## rutile titania [P4₂/mnm], defect pair of a hydrogen interstitial defect and substitutional aluminum on the titanium site, charge -1, spin 1/2, about C1 symmetry, nucleus: Ti with 6 O at 1.87 to 2.05 Å, 2.89 Å from the atom with the most spin
PBEsol on HSE06 geometries results
local spin population from Voronoi analysis: 0.101 electrons

## HfO2 [Pca21], Sc on Hf's site next to a vacancy of O, charge +2, spin 1/2, on the O site with 3 Hf at a mean 2.10 Å, about C1 symmetry, nucleus: Sc with 6 O at 2.05 to 2.26 Å, part of the defect, 2.26 Å from the atom with the most spin
HSE06 results
remark: the electron may be partly the host's own
local spin population from Voronoi analysis: -0.008 electrons
atomic s spin population ρ_s (PAW sphere): -0.001 electrons
N_p↑ − N_p↓ in the atom's PAW sphere: -0.001 electrons
d-projected spin magnetization within the atom's PAW sphere: -0.008 electrons

## monoclinic zirconium dioxide, defect pair of a vacant oxygen site and substitutional niobium on the zirconium site, charge -2, spin 1/2, on the O site with 4 Zr at a mean 2.21 Å, about C1 symmetry, nucleus: Nb with 6 O at 2.07 to 2.36 Å, part of the defect and with the most spin
r2SCAN on HSE06 geometries results
local spin population from Voronoi analysis: 0.808 electrons

## hafnon (hafnium orthosilicate), defect pair of a vacant hafnium site and silicon on the hafnium site, charge -1, spin 1/2, about C1 symmetry, nucleus: Hf with 8 O at 1.98 to 2.36 Å, 2.36 Å from the atom with the most spin
r2SCAN on HSE06 geometries results
local spin population from Voronoi analysis: -0.009 electrons

## cubic yttria, substitutional bismuth on the yttrium site, charge +1, spin 1/2, on the Y site with 6 O at a mean 2.28 Å, about S6 symmetry, nucleus: Y with 6 O at 2.22 to 2.37 Å, 3.55 Å from the atom with the most spin, mean of 6 alike
PBEsol on HSE06 geometries results
remark: this charge is never the stable one
local spin population from Voronoi analysis: 0.003 electrons

## α-germanium, substitutional chromium atom, at the measured lattice, charge 0, spin 1, about Td symmetry, nucleus: Ge with 4 Ge at 2.45 Å, 6.21 Å from the atom with the most spin, mean of 12 alike
HSE06 results
remark: may be spin-contaminated
local spin population from Voronoi analysis: -0.019 electrons
atomic s spin population ρ_s (PAW sphere): -0.002 electrons
N_p↑ − N_p↓ in the atom's PAW sphere: -0.011 electrons

## zinc-blende SiGe, cobalt interstitial defect, an ordered alloy, charge +1, spin 1, about Td symmetry, nucleus: Si with 4 Ge at 2.40 Å, 4.61 Å from the atom with the most spin, mean of 12 alike
r2SCAN on HSE06 geometries results
local spin population from Voronoi analysis: 0.009 electrons

## 3C-silicon carbide, substitutional vanadium on the silicon site, 3C polytype, charge 0, spin 1/2, about D2d symmetry, nucleus: Si with 4 C at 1.89 Å, 4.36 Å from the atom with the most spin, mean of 4 alike
HSE06 results
local spin population from Voronoi analysis: 0.000 electrons

## HZO [Pc], defect pair of substitutional titanium on the hafnium site and substitutional aluminum on the zirconium site, polar orthorhombic phase, Hf and Zr in alternate (001) planes, charge 0, spin 1/2, about C1 symmetry, nucleus: Hf with 7 O at 2.00 to 2.31 Å, 2.31 Å from the atom with the most spin
r2SCAN on HSE06 geometries results
remark: a lower, rearranged state exists
local spin population from Voronoi analysis: -0.008 electrons

## argutite (germania), defect pair of a vacant germanium site and substitutional antimony on the germanium site, charge -2, spin 1/2, about C1 symmetry, nucleus: O with 2 Ge at 1.91 Å, with the most spin
r2SCAN on HSE06 geometries results
local spin population from Voronoi analysis: 0.801 electrons

## zinc-blende GaAs [F-43m], Au on Ga's site, charge +1, spin 3/2, about C3v symmetry, nucleus: Ga with 4 As at 2.45 to 2.47 Å, 4.04 Å from the atom with the most spin, mean of 3 alike
DD-PBE0 on HSE06 geometries results
remark: the ground state is unsure
local spin population from Voronoi analysis: 0.020 electrons

## alpha-aluminum oxide, substitutional palladium on the aluminum site, charge -1, spin 1, about C3 symmetry, nucleus: Pd with 6 O at 2.07 to 2.18 Å, part of the defect and with the most spin
HSE06 results
local spin population from Voronoi analysis: 1.390 electrons
atomic s spin population ρ_s (PAW sphere): -0.002 electrons
N_p↑ − N_p↓ in the atom's PAW sphere: -0.003 electrons
d-projected spin magnetization within the atom's PAW sphere: 1.389 electrons

## diamond cubic Si [Fd-3m], Au on Si's site next to interstitial Mn, charge 0, spin 2, about Cs symmetry, nucleus: Si with 4 Si at 2.35 to 2.42 Å and 1 Mn at 2.77 Å, 2.77 Å from the atom with the most spin
PBEsol on HSE06 geometries results
remark: sensitive to the k-mesh
local spin population from Voronoi analysis: 0.036 electrons

## wurtzite GaN [P63mc], Fe on Ga's site next to Li on Ga's site, charge +1, spin 3, about Cs symmetry, nucleus: Fe with 4 N at 1.84 to 1.95 Å, part of the defect and with the most spin
DD-PBE0 on HSE06 geometries results
remark: may be spin-contaminated
local spin population from Voronoi analysis: 3.627 electrons

## rutile stannic oxide [P4₂/mnm], defect pair of substitutional zinc on the tin site and substitutional zinc on the tin site, charge -3, spin 1/2, about Cs symmetry, nucleus: Sn with 6 O at 2.02 to 2.09 Å, 4.84 Å from the atom with the most spin, mean of 2 alike
PBEsol on HSE06 geometries results
remark: a mean over unlike nuclei or directions; another electronic state than HSE06's
local spin population from Voronoi analysis: 0.000 electrons

## bixbyite indium(III) oxide [Ia3̄], substitutional gold on the indium site, charge +1, spin 1/2, on the In site with 6 O at a mean 2.18 Å, about Ci symmetry, nucleus: Au with 6 O at 2.03 to 2.27 Å, part of the defect and with the most spin
r2SCAN on HSE06 geometries results
remark: this charge is never the stable one
local spin population from Voronoi analysis: 0.373 electrons

## hexagonal lanthana [P3̄m1], defect pair of substitutional zirconium on the lanthanum site and substitutional fluorine on the oxygen site, charge +1, spin 1/2, on the O site with 6 La at a mean 2.73 Å, about C1 symmetry, nucleus: La with 6 O at 2.32 to 2.66 Å and 1 F at 2.76 Å, 4.08 Å from the atom with the most spin
PBEsol on HSE06 geometries results
local spin population from Voronoi analysis: 0.009 electrons

## zinc-blende InP [F-43m], N on P's site next to O on P's site, charge 0, spin 1/2, about Cs symmetry, nucleus: In with 4 P at 2.56 Å, 4.25 Å from the atom with the most spin, mean of 2 alike
r2SCAN on HSE06 geometries results
local spin population from Voronoi analysis: 0.014 electrons

## zinc-blende GaP [F-43m], Mg on Ga's site next to interstitial H, charge -1, spin 1/2, about Cs symmetry, nucleus: P with 1 H at 1.55 Å, 3 Ga at 2.34 to 2.49 Å and 1 Mg at 2.49 Å, 2.49 Å from the atom with the most spin
r2SCAN on HSE06 geometries results
remark: this charge is never the stable one
local spin population from Voronoi analysis: 0.145 electrons

## zircon-type ZrSiO₄, defect pair of substitutional lanthanum on the zirconium site and substitutional fluorine on the oxygen site, charge +1, spin 1/2, about C1 symmetry, nucleus: La with 7 O at 2.25 to 2.46 Å and 1 F at 2.41 Å, part of the defect, 4.87 Å from the atom with the most spin
r2SCAN on HSE06 geometries results
remark: the defect's images may have set the spin's place
local spin population from Voronoi analysis: 0.005 electrons